Crystal; Space group; System; Theory; Result
AgAsO3; R-3, rhombohedral; holes in the valence band; HSE06 with spin–orbit coupling; "(S²σ/τ)_max at T = 300 K 35 ×10¹⁰ W/(m K² s); (S²σ/τ)_max at T = 600 K 61 ×10¹⁰ W/(m K² s); (S²σ/τ)_max at T = 900 K 67 ×10¹⁰ W/(m K² s)"
Sr3CoIrO6; C2/c; -; r2SCAN+U; "percent change in lattice parameter a per 1% change in volume 0.35; Δb/b (%) per 1% ΔV/V 0.35; axial strain εc (%) at a volume strain of 1% 0.30"